HSE06 (partly with r2SCAN force constants) + T-matrix and Boltzmann transport predicts that a vacancy on C's site in 4H-SiC (4H, hex. C site, net charge +2, excl. free-carrier scattering, orientation avg.) (remark: the same calculation in r2SCAN missed its lab check on dopants that give free carriers; the defect's scattering is probably a little low; from a small supercell, whose images affect the defect strongly; a lower structure may have been missed; this charge state may not be the stable one) has a defect concentration giving ΔκL/κL,0 = −10% at 300 K of 2.4e+18 cm⁻³ and a defect concentration giving ΔκL/κL,0 = −50% at 300 K of 5.2e+19 cm⁻³.
PBEsol (partly with r2SCAN force constants) + T-matrix and Boltzmann transport gives a vacancy on N's site in w-AlN (charge state +3, free-carrier scattering neglected, directionally averaged) (remark: the same calculation in r2SCAN missed its lab check on dopants that give free carriers; the defect's scattering is probably a little low; a lower structure may have been missed; this charge state may not be the stable one) a defect concentration giving ΔκL/κL,0 = −10% at 300 K of 4.1e+18 cm⁻³ and a defect concentration giving ΔκL/κL,0 = −50% at 300 K of 5.8e+19 cm⁻³.
PBEsol (partly with r2SCAN force constants) + T-matrix and Boltzmann transport gives a N-for-O substitution (N_O) in GaInZnO4 [No. 160] (ordered structure, O site coordinated by 3 Ga and 1 Zn, neutral charge state, 1 unpaired electron, directionally averaged) (remark: the same calculation in r2SCAN missed its lab check; leaves out scattering by the defect's spin or reorientation; the real, disordered material conducts heat much less well) a defect concentration giving ΔκL/κL,0 = −10% at 300 K of 3.5e+20 cm⁻³.
PBEsol (partly with r2SCAN force constants) + T-matrix and Boltzmann transport gives Ce on Mg's site in MgO [Fm-3m] (charge +2, no free-carrier scattering) (remark: the same calculation in r2SCAN missed its lab check on dopants that give free carriers; the defect's scattering is probably a little low) a defect concentration giving ΔκL/κL,0 = −10% at 300 K of 1.4e+19 cm⁻³ and a defect concentration giving ΔκL/κL,0 = −50% at 300 K of 2.1e+20 cm⁻³.
HSE06 (partly with r2SCAN force constants) + T-matrix and Boltzmann transport gives a B-for-Ga substitution (B_Ga) in α-Ga2O3 [No. 167] (neutral, B relaxed off-center, directionally averaged) (remark: the same calculation in r2SCAN missed its lab check; the change in the bonds probably reaches beyond the atoms calculated) a defect concentration giving ΔκL/κL,0 = −10% at 300 K of 5.6e+19 cm⁻³ and a defect concentration giving ΔκL/κL,0 = −50% at 300 K of 9.8e+20 cm⁻³.
HSE06 (partly with r2SCAN force constants) + T-matrix and Boltzmann transport predicts that an O interstitial defect (O_i) in hexagonal GaN (direction-averaged value for charge-neutral defects) (remark: the same calculation in r2SCAN missed its lab check) has a defect concentration giving ΔκL/κL,0 = −10% at 300 K of 3.1e+18 cm⁻³ and a defect concentration giving ΔκL/κL,0 = −50% at 300 K of 5.5e+19 cm⁻³.
r2SCAN + T-matrix and Boltzmann transport gives a Si-for-N substitution (Si_N) in cubic BN (charge state -1, free-carrier scattering neglected) (remark: this method missed its lab check on dopants that give free carriers; the defect's scattering is probably a little low) a defect concentration giving ΔκL/κL,0 = −10% at 300 K of 8.6e+18 cm⁻³ and a defect concentration giving ΔκL/κL,0 = −50% at 300 K of 1.8e+20 cm⁻³.